Simulation summary

rev-vdW-DF2 gives SiH3SiH adsorbed on Si-terminated CoSi2(111) a shortest adsorbate-to-substrate Si–Co bond distance of 2.30 angstrom, a shortest bond from adsorbate Si to surface Si of 2.37 angstrom, a d_max(Si-H) within the adsorbate of 1.50 angstrom and an intra-adsorbate Si–Si bond length of 2.35 angstrom.

rev-vdW-DF2 gives SiH₃(ads) on (Co,Si)-terminated CoSi(100) with Cl preadsorbed at 8.5 nm⁻² (cell cross-section 1.17 nm^2) (remark: the surface itself rearranges) a shortest adsorbate-to-substrate Si–Co bond distance of 2.28 angstrom, a shortest bond from adsorbate Si to surface Si of 2.75 angstrom, a shortest adsorbate-to-substrate H–Co bond distance of 1.56 angstrom and a d_max(Si-H) within the adsorbate of 1.70 angstrom.

r²SCAN+rVV10 predicts that SiH3(NEt2) adsorbed on bare Co(0001) (coverage 1.19 per nm², intact) (remark: partly dissociated, with a bond stretched by over 18%; at best metastable, as a reacted form is lower in r2SCAN+rVV10) has a shortest Si(adsorbate)-Co(surface) bond length of 2.24 angstrom, a shortest N(adsorbate)-Co(surface) bond length of 2.21 angstrom, a shortest H(adsorbate)-Co(surface) bond length of 1.56 angstrom, a largest change in Si-H bond length on adsorption of 0.295 angstrom, a largest change in Si-N bond length on adsorption of 0.088 angstrom and a largest change in C-N bond length on adsorption of 0.028 angstrom.